First-principles data

[r²SCAN] Mn5Co4Au4Sn in Cmmm (remark: with spin-orbit coupling): decomposition energy ΔEd (compound minus competing phases) = 57 meV atom⁻¹
[r²SCAN] Ca17CuMo5ReO36 in P1: decomposition energy ΔEd (compound minus competing phases) = 19 meV atom⁻¹
[r2SCAN+rVV10] WMoO6 in P21/m: decomposition energy ΔEd (compound minus competing phases) = 49 meV atom⁻¹
[r²SCAN] iron germanide (FeGe) in Immm: decomposition energy ΔEd (compound minus competing phases) = 48 meV atom⁻¹, DOS at EF = 0.43 per eV per atom
[r²SCAN] NaSr2Ta5O10 in P21/m (remark: with spin-orbit coupling): decomposition energy ΔEd (compound minus competing phases) = 93 meV atom⁻¹
[r²SCAN] Na2Th8(CN2)5N8 in R-3m: decomposition energy ΔEd (compound minus competing phases) = 5 meV atom⁻¹
[r²SCAN] Ni4In2RhSbO12 in R3: decomposition energy ΔEd (compound minus competing phases) = 79 meV atom⁻¹, DOS at EF = 0.19 per eV per atom
[r²SCAN] Zn5BeGa2Al10O24 in C2: decomposition energy ΔEd (compound minus competing phases) = 22 meV atom⁻¹
[r²SCAN] MgRe2N4 in Cmm2: decomposition energy ΔEd (compound minus competing phases) = 14 meV atom⁻¹
[r2SCAN+U] Ba2Bi2O5 in Pbam (remark: with spin-orbit coupling): decomposition energy ΔEd (compound minus competing phases) = 41 meV atom⁻¹
[r2SCAN+U] NbV2O6 in Pc: decomposition energy ΔEd (compound minus competing phases) = 7 meV atom⁻¹
[r2SCAN+rVV10] CuInSe2 in P2/m: decomposition energy ΔEd (compound minus competing phases) = 54 meV atom⁻¹
[r2SCAN+rVV10] MgZnSbN3 in Cmc21: decomposition energy ΔEd (compound minus competing phases) = 57 meV atom⁻¹
[r2SCAN+U] Mg12Ni23VO36 in Cm: decomposition energy ΔEd (compound minus competing phases) = 20 meV atom⁻¹
[r²SCAN] Ni3In2Sb in P3m1: decomposition energy ΔEd (compound minus competing phases) = 53 meV atom⁻¹, DOS at EF = 0.44 per eV per atom
[r²SCAN] Hf4TlGaPbN2 in P3m1: decomposition energy ΔEd (compound minus competing phases) = 121 meV atom⁻¹, cohesive energy = 5.69 eV/atom